- tetragonal Rb<sub>3</sub>AuI<sub>2</sub> (No. 139): WC average electron effective mass 0.54 mₑ
- tetragonal MgAg<sub>2</sub>TiS<sub>4</sub> (No. 82): r2SCAN (remark: doubtful) average electron effective mass 1.23 mₑ